Computed values

r2SCAN+rVV10 run on short-circuited LaNiO3(001)/ZrO2(001)/LaNiO3(001) capacitor with a polar Pca2_1 film and LaO-terminated electrodes, 8 cation planes thick, cubic perovskite LaNiO3 strained to fit the film, abrupt single-domain model, polarization counted from cubic fluorite, at the interface that the polarization points toward (remark: not checked against measurements; the electrode is strained by up to 5.7%; an electrode reconstructed) finished: areal density of contacts from the film's Zr to the electrode's La = 30.0 per nm², shortest length of contacts from the film's Zr to the electrode's La = 3.60 Å, mean length of contacts from the film's Zr to the electrode's La = 3.67 Å